r2SCAN+rVV10 run on Al2SbTe [P-3m1, trigonal] finished: ρ = 4.12 g/cm³, signed distance to the hull of all other phases (positive above) = 47 meV atom⁻¹, cohesive energy = 3.49 eV per atom
DFT-r2SCAN run on Ag3SbS4 [Pmn21] finished: cell volume per atom = 24.2 Å³ per atom
PBEsol, with HSE06's band energies run on C3Y4 [I-43d, cubic], carriers: electrons finished: μ_n from full matrix elements, maximum over axes = 120 cm²/Vs, weighted electron mobility μ(m*_DOS/m_e)^(3/2) = 80 cm²/Vs, electron transport relaxation time τ_e = 25 fs, magnitude of the thermoelectric power α for electron doping of 10¹⁸ cm⁻³ within that model = 420 μV K⁻¹, percentage of n-type resistivity due to acoustic-phonon scattering, rounded to the nearest 5% = 15 %, electron density-of-states effective mass (HSE06) = 0.75 m0
harmonic phonons in HSE06 (as a correction to r2SCAN's, with PBEsol+U's Born charges) run on Sr3Fe3NbSi2O14 [P321] finished: rms vibrational amplitude of strontium along a single axis at 298 K with the HSE06 hybrid functional = 0.098 angstrom, Sr phonon band center from HSE06 = 124 cm^-1
r2SCANh run on CuTcO4 [P3121] finished: theoretical bandgap energy = 1.89 eV
DFT-r2SCAN run on CaN2O2Y3 [C2/m, monoclinic] finished: spectral width of the transparent region above the lowest plasmon frequency = 1.15 eV, hyperbolic window width ΔE = 0.00 eV, C* (CIE L*C*h) = 54, color coordinate L* = 31, CIELAB red–green component = 54, b* color value (+ yellow, − blue) = -3
DFT-r2SCAN run on CN7Ta2Ti6 [R-3m, rhombohedral] finished: modulus of rigidity (G) = 196 GPa, E = 483 GPa
DFT-r2SCAN run on BiPSe3 [R3c] finished: compression modulus = 16 GPa
G0W0@r2SCAN run on Se4Te3 [R-3m, rhombohedral], start: r²SCAN finished: G0W0 electron lifetime at 2 eV = 5.1 fs, single-shot GW inelastic MFP of excited electrons at 2 eV = 4.4 nm, hot-hole lifetime at 2 eV (G0W0) = 6.6 fs, G0W0 hole inelastic mean free path at 2 eV = 6.6 nm, single-shot GW inelastic MFP of excited electrons at 5 eV = 5.6 nm
DFT-r2SCAN run on O5Sb2Sr2 [P2_1/m, monoclinic] finished: enthalpy of formation = -2.31 eV per atom
Boltzmann equation in PET-MAD, on a structure that the potential relaxed and DFT didn't run on TiTaRu4AlSi [P4/mmm], temperature: 300 finished: relative coherence contribution to the lattice thermal conductivity at 300 K (BTE, machine-learned potential) = 0.94 %, relative contribution of four-phonon processes to the scattering of heat-carrying modes at 300 K, from the Boltzmann transport equation with a machine-learned potential = 4.6 %, MFP below which phonons contribute 50% of κ_lat at 300 K (ML potential, BTE) = 36.7 nm, κ_lat (a axis, 300 K, MLIP-BTE) = 20.36 W/m-K, bb component of the lattice thermal conductivity tensor at 300 K (BTE with MLIP force constants) = 20.36 W/m-K, c-axis κ_lat at 300 K from Boltzmann transport with a machine-learned force field = 16.32 W/m-K
Boltzmann equation in r2SCAN+U run on Ni2PtGeO6 [R3], temperature: 300 finished: r2SCAN+U BTE mode-averaged phonon linewidth normalized by frequency at 300 K = 1.05 %, coherence fraction κ_C/κ_L at 300 K (r2SCAN+U, BTE) = 1.06 %
r2SCAN+rVV10 run on AgAuAs2Te2 [C2] finished: a-axis lattice thermal conductivity at 300 K (r2SCAN, phonon BTE) = 2.03 W/m-K, lattice thermal conductivity along the b axis at 300 K (BTE, r2SCAN) = 1.01 W/m-K, c-axis κ_lat at 300 K from first-principles Boltzmann transport (r²SCAN) = 1.51 W/m-K, cutoff MFP giving half of the total lattice thermal conductivity at 300 K by the BTE with the r2SCAN meta-GGA = 30.6 nm, Tr(κ_L)/3 of the isotopically pure material at 300 K (BTE, r2SCAN functional) = 1.51 W/m-K, τ_4ph⁻¹/τ_tot⁻¹ for heat-carrying modes (r2SCAN-BTE, T = 300 K) = 15.4 %
DFT-r2SCAN run on Cd2O4Si [Fd-3m, cubic] finished: cell volume per atom = 11.7 Å³ per atom
linear response in r2SCAN run on AgBa2O4 [I4/mmm, tetragonal], spin-orbit: if heavy finished: λ_e-ph = 0.24
DFT-r2SCAN run on AlGaMgO4 [P4_122, tetragonal], (001)-oriented surface finished: surface energy = 1.51 J m-2
DFT-r2SCAN run on YSi3 [I4/mmm] finished: net magnetization = 0.00 Bohr magnetons per atom
r2SCAN+rVV10 run on AgP2ScSe6 [P-31c, trigonal] finished: cell volume per atom = 24.3 Å³ per atom
DFT-PBEsol run on GeRh2TeZr2 [P-4m2, tetragonal], (112)-oriented surface finished: work function = 3.87 eV
r2SCAN+rVV10 run on orthorhombic ZnSnN2 [Pna21], temperature: 300 finished: c-axis κ_lat at 300 K from first-principles Boltzmann transport (r²SCAN) = 49.43 W/m-K
DFT-PBEsol run on LiO3V [R3c, rhombohedral] finished: compression modulus = 105 GPa
DFT-r2SCAN run on BiNd2O [P4/nmm, tetragonal] finished: electron-phonon resistivity at 300 K = 47.1 micro-ohm cm
Boltzmann equation in r2SCAN+rVV10 run on O7Pr2Pt2 pyrochlore, temperature: 300 finished: average lattice thermal conductivity at 300 K (r2SCAN+rVV10) = 15.7 W/m-K, lowest principal lattice thermal conductivity at 300 K from the phonon Boltzmann equation with r2SCAN force constants = 15.67 W/m-K, κ_L anisotropy (max/min) at 300 K from the r²SCAN phonon BTE = 1.00, average phonon linewidth-to-frequency ratio at 300 K from the Boltzmann transport equation with r2SCAN = 1.40 %, proportion of κ_L due to wave-like phonon tunnelling at 300 K (Boltzmann equation, r2SCAN) = 3.00 %
DFT-HSE06 run on ordered Mg0.5Cd0.5S [Pmc2_1, orthorhombic] finished: theoretical E_g^dir = 3.25 eV, theoretical band gap with SOC = 3.23 eV, ρ = 3.47 g/cm³, signed distance to the hull of all other phases (positive above) = 8 meV atom⁻¹
the Bethe-Salpeter equation (on r2SCAN's bands) run on NaNbO3 [R3c, rhombohedral] finished: BSE binding energy of the lowest singlet exciton = 0.681 eV, E(first bright exciton) − E(S_1) = 571 meV, offset above S_1 of the lowest singlet exciton that is not optically dark = 203 meV, ΔE_ST = 173.5 meV
r2SCAN+U, at 0 K, by one route run on Bi2CrFeO6 [P2_1, monoclinic] finished: spontaneous polarization P_s = 56.9 μC/cm² [experimental value: Bi2CrFeO6 (phase not stated): spontaneous polarisation 60 μC/cm² (film, along [001], 77 K)]
strained cells' levels (r2SCAN, without spin-orbit coupling) run on Ba2MoO6Zn [Fm-3m, cubic], temperature: 900, bands: hse06, carriers: electrons, doping: 19 finished: electron deformation potential = 0.6 eV
r2SCAN+U run on CrF2 [P2_1/c, monoclinic] finished: enthalpy of formation = -2.69 eV per atom [experimental value: formation enthalpy -778 kJ/mol, or -2.69 eV/atom (298 K)]
r2SCAN+rVV10 run on Cu3In6SiTe13Tl [P1, triclinic], (100)-oriented surface (remark: may be polar) finished: surface energy = 0.46 J m-2
r2SCAN+U run on Ba3O6W [C2/c, monoclinic] finished: ρ = 7.04 g/cm³, signed distance to the hull of all other phases (positive above) = -30 meV atom⁻¹
DFT-HSE06 run on GePb2SnTe4 [Cm, monoclinic] finished: cell volume per atom = 32.6 Å³ per atom
DFT-HSE06 run on AlAs3KLi2Na3 [P-1, triclinic] finished: theoretical bandgap energy = 1.65 eV